crystal  space group  system  functional  remark  result
YAuIn  P-62m  r2SCAN-optimized geometry  r2SCAN + Boltzmann transport with a constant mean free path  not checked against measurements  [ρ(B) − ρ(0)]/ρ(0) (orbital, B ⊥ J, mean of three axes, Bλ = 100 T nm) 1.1 %; [ρ(B) − ρ(0)]/ρ(0) (orbital, B ⊥ J, mean of three axes, Bλ = 1000 T nm) 34 %; longitudinal orbital MR ratio [ρ(B) − ρ(0)]/ρ(0) at Bℓ = 100 T nm, three-axis mean 0.52 %; longitudinal orbital MR ratio [ρ(B) − ρ(0)]/ρ(0) at Bℓ = 1000 T nm, three-axis mean 12 %
single Sb atom on Se-deficient freestanding monolayer 1H-WSe₂, two neighbouring Se atoms removed from the top surface  -  adsorbed from above  r2SCAN+rVV10  this method missed its lab check  signed height from the midplane of the layer, positive above 2.00 Å